Computed values

Mo3RbS3 (P6_3/m, No. 176), Mn_{Mo}, x_Mn = 16.7%
functional: DFT (r2SCAN)
a-axis length: 9.069 Å
lattice constant c: 4.376 Å
average nearest-neighbor distance at the 10-coordinate dopant site: 2.580 Å
lattice volume change on a per-atom basis: -1.413 %

Hg6MgTe7 (Cm, No. 8)
functional: DFT (r2SCAN)
a-axis length: 8.040 Å
cell length b: 4.641 Å
lattice constant c: 26.61 Å

ordered Zr0.5Ti0.5Te2 (P2/m, No. 10), Sn_{Te} (next to 1 Ti and 2 Zr), 1-in-16 replacement
functional: r2SCAN+D3(BJ)
a-axis length: 6.598 Å
cell length b: 3.840 Å
lattice constant c: 6.681 Å
average nearest-neighbor distance at the 3-coordinate dopant site: 3.045 Å
lattice volume change on a per-atom basis: -2.352 %

Ga5In2P3Sb4 (R3m, No. 160), Ge_{Sb} (site 1 of 4), x_Ge = 25%
functional: DFT (r2SCAN)
a-axis length: 4.163 Å
lattice constant c: 72.29 Å
average nearest-neighbor distance at the 4-coordinate dopant site: 2.509 Å
lattice volume change on a per-atom basis: -3.047 %

Ni5Pd2PtGe8 (Pm, No. 6), Li_{Pd} (next to 6 Ge, 2 Ni and 2 Pt), 1-in-4 replacement
functional: DFT (r2SCAN)
a-axis length: 5.464 Å
cell length b: 7.025 Å
lattice constant c: 6.002 Å
average nearest-neighbor distance at the 10-coordinate dopant site: 2.699 Å
lattice volume change on a per-atom basis: -0.162 %

cubic lithium sulphide, Zn_{Li}, 1-in-32 replacement
functional: DFT (r2SCAN)
a-axis length: 5.679 Å
average nearest-neighbor distance at the 4-coordinate dopant site: 2.415 Å
lattice volume change on a per-atom basis: -0.205 %

ZrSc2O (P6_3/mmc, No. 194)
functional: DFT (r2SCAN)
a-axis length: 3.188 Å
lattice constant c: 15.81 Å
D_calc: 4.705 g/cc
⟨d_NN⟩: 2.482 Å
minimum nearest-neighbour distance: 2.247 Å

Al2Mg6Ba (P4/mmm, No. 123), Au_{Mg} (14-fold site), x_Au = 8.33%
functional: DFT (r2SCAN)
a-axis length: 4.806 Å
lattice constant c: 9.529 Å
average nearest-neighbor distance at the 14-coordinate dopant site: 3.159 Å
lattice volume change on a per-atom basis: -2.983 %

GaNiV4C2 (P-6m2, No. 187), Si_{Ga}, 1-in-4 replacement
functional: DFT (r2SCAN)
a-axis length: 2.884 Å
lattice constant c: 12.45 Å
average nearest-neighbor distance at the 12-coordinate dopant site: 2.761 Å
lattice volume change on a per-atom basis: -0.644 %

VTa4Ti3C4 (P3m1, No. 156), Nb_{Ti} (site 1 of 3), 1-in-12 replacement
functional: DFT (r2SCAN)
a-axis length: 3.065 Å
lattice constant c: 19.50 Å
average nearest-neighbor distance at the 3-coordinate dopant site: 2.182 Å
lattice volume change on a per-atom basis: 0.261 %

In2LiSe3I (P1, No. 1)
functional: DFT (PBEsol)
a-axis length: 4.116 Å
cell length b: 7.197 Å
lattice constant c: 7.354 Å
D_calc: 4.840 g/cc
⟨d_NN⟩: 2.583 Å
average distance between Li and its 4 nearest neighbours: 2.578 Å

VCoSi (R-3m), Mn substituting for Co (next to 2 Si and 6 V), 12.5% Mn
functional: DFT (r2SCAN)
a-axis length: 3.737 Å
lattice constant c: 19.83 Å
average nearest-neighbor distance at the 8-coordinate dopant site: 2.356 Å
lattice volume change on a per-atom basis: 0.181 %